Simulation summary

Li2HOCl [Pnma] was studied in PBEsol (remark: without LO-TO splitting), where its highest optical phonon frequency at Γ equals 3547 cm-1.
Within PBE, a two-dimensional (2D) nanosheet of GeSnS2Se2 is found to have a heat of formation of -0.2 eV/atom.
Within rev-vdW-DF2, PtPdTe2S2 [#10] (remark: doubtful: it includes the strain energy of another functional's geometry) is found to have a heat of formation of -0.3 eV/atom.
Within r2SCAN, Pd3Te [#225] is found to have a computed energy gap of 0.0 eV. When Pd3Te (phase not stated) is measured, the band gap is 0 eV (a metal, no gap).
Sr2ZrSnO6 [#25] was studied in rigid-ion Morse (force field) (remark: doubtful), where its bulk modulus K equals 168 GPa.
Mg6ZnS7 [#166] (ε_[0001] = -1.5%, uniaxial) was studied in PBE, where its total energy per atom referenced to zero strain equals 1.706 meV per atom, its axial stress under uniaxial loading (tensile positive) equals -1.972 GPa and its directionally averaged hole effective mass (harmonic mean) equals 0.889 m₀.
Within r2SCAN, ZrTiS4 [#166] is found to have a heat of formation of -1.3 eV/atom.
Within PBEsol, Pt3Zn3Sn2 [#6] ([010], [100] shear strain component = +3.6%) is found to have a mean nearest-neighbor separation of 2.616 Å, a distance from platinum to the closest atom in its first coordination shell of 2.534 Å and a distance from platinum to the furthest atom in its first coordination sphere of 3.224 Å.
NbMo3N4 [C2/m] was studied in r2SCAN, where its heat of formation equals -0.7 eV/atom.
Within r²SCAN+rVV10, W3MoO12 [P4] (-3% biaxial strain in the (001) plane) is found to have a directionally averaged hole effective mass (harmonic mean) of 0.936 m₀, a total energy per atom referenced to zero strain of 17.99 meV per atom and an avg. in-plane stress (+ = tension) of -7.798 GPa.
CdI2-type magnesium iodide (+2.4% (0001) biaxial strain) was studied in PBE+D3(BJ), where its a equals 4.220 Å, its unit-cell parameter c equals 6.732 Å, its ρ_calc equals 4.449 g cm⁻³, its mean nearest-neighbor separation equals 2.938 Å, its distance from iodine to the closest atom in its first coordination shell equals 2.938 Å and its distance from iodine to the furthest atom in its first coordination sphere equals 2.938 Å. Measurements on unstrained MgI2 (CdI2 type, P-3m1) find a = 4.14 Å. Measurements on unstrained MgI2 (P-3m1) find a density of 4.43 g/cm³ (298 K).
Within PBE, WVS2Se2 [#156] is found to have a net spin moment of 0.1 μ_B/atom.